Calculated properties

A 2D sheet of ordered AlSe0.5S0.5 (using the Ga2SeS cell parameters) was studied in PET-MAD-S 1.6+D3(BJ) (machine-learned potential), where its lowest optical-branch frequency at the BZ center (negative for an imaginary mode) equals 71.99 cm^-1.
Within PBEsol+D3, half-Heusler LiZnAs in No. 216 is found to have a lowest optical-branch frequency at the BZ center (negative for an imaginary mode) of 197.6 cm^-1.
orthorhombic PbGe7 in No. 25 was studied in GFN1-xTB (tight binding), where its lowest optical-branch frequency at the BZ center (negative for an imaginary mode) equals 16.83 cm^-1.
Within DFT-PBE, a 2D sheet of GaSe (in-plane uniaxial ε = +1.5%, ⊥ shortest lattice translation) is found to have a lowest optical-branch frequency at the BZ center (negative for an imaginary mode) of 53.85 cm^-1.